Calculated properties

## TlAlW2O8 in P-3m1
r2SCAN + SOC results
valence spin splitting: 0.00 meV
valence spin splitting coefficient α: 0.00 eV Å
conduction spin splitting: 0.00 meV
conduction spin splitting coefficient α: 0.00 eV Å

## Li2TiOS2 in P21/c
HSE06 results
calculated least direct gap: 3.44 eV
calculated band gap with spin-orbit coupling: 3.32 eV

## NdPO4 in P6222
HSE06 results
remark: 4f levels left out
calculated band gap: 7.02 eV

## Rh3Zn2Ge in Cmmm
r2SCAN results
remark: metallic, and in good metals electrons carry most of the heat
bulk over shear modulus: 2.41
longitudinal sound speed: 5.47 km/s
transverse sound speed: 2.83 km/s
mean sound speed: 3.17 km/s
Debye temperature: 397 K
minimum lattice thermal conductivity: 1.1 W/(m K)